Computed values

crystal; case; method; remark; result
Ru_3 on clean Si(100)-p(2×2) with buckled dimers; lowest form found, including any reaction with the surface; r2SCAN+rVV10; "this method missed its lab check; an atom lies within the surface; the lowest form lies wholly beneath the top layer; it reacts with the surface, and a lower structure may well be missing"; "binding energy per atom against isolated adatoms (positive if bound) -0.85 eV; energy per atom relative to the bulk metal 0.04 eV"
a 5-atom Al cluster on monolayer 1T-HfS2; lowest form found, unreacted with the surface; PBEsol; the same calculation in r2SCAN+rVV10 missed its lab check; "binding energy per atom against isolated adatoms (positive if bound) -0.06 eV; energy to detach one atom as an isolated adatom -0.45 eV; energy per atom relative to the bulk metal 1.02 eV; binding energy per atom against free atoms (positive if bound) 2.79 eV; energy to split into adsorbed clusters of 3 and 2 atoms -0.05 eV"
cluster of 6 Zn atoms on the bare TaC(100) surface; lowest form found, unreacted with the surface; RPBE; "the same calculation in r2SCAN+rVV10 missed its lab check; a larger cell may hold a lower, longer shape"; "binding energy per atom against isolated adatoms (positive if bound) 0.35 eV; energy to detach one atom as an isolated adatom 0.41 eV; energy per atom relative to the bulk metal 0.30 eV; binding energy per atom against free atoms (positive if bound) 0.44 eV; energy to split into adsorbed clusters of 4 and 2 atoms 0.51 eV; energy to split into adsorbed clusters of 3 and 3 atoms 0.80 eV"
Re_6 cluster on the clean m-HfO2(-111) surface; lowest form found, unreacted with the surface; rev-vdW-DF2; "the same calculation in r2SCAN+rVV10 missed its lab check; rests on an intact structure that is metastable against reacting with the surface"; "binding energy per atom against isolated adatoms (positive if bound) 3.24 eV; energy to detach one atom as an isolated adatom 3.66 eV; energy to split into adsorbed clusters of 4 and 2 atoms 4.93 eV; energy to split into adsorbed clusters of 3 and 3 atoms 5.00 eV"